First-principles data

When an O atom (bonded to 3 In and 1 Zn; 2.51 Å from the defect) at interstitial H (charge -1; as H on metal; nearest metals In at 1.9 Å, In at 2.0 Å, Zn at 2.7 Å, Ga at 2.9 Å and In at 3.4 Å) in non-crystalline In–Ga–Zn oxide with [In]:[Ga]:[Zn] = 3:1:1 is calculated with r²SCAN (remark: such values missed their lab check; a learned potential made the glass; usually not the lowest form at this charge), the C_Q(¹⁷O) is 1.02 MHz and the η (EFG) is 0.47. We ran r2SCAN+rVV10//rev-vdW-DF2 on the reaction AlH(CH3)2* → Al(CH3)2* + H* on Al-terminated RuAl(100) precovered with 2.5 Me-amd per nm² (1.61 nm² cell, Me-amd: N,N'-dimethylacetamidinate) (remark: this method puts whole depositions too far uphill) and found that its reaction energy with each species adsorbed separately is 0.66 eV.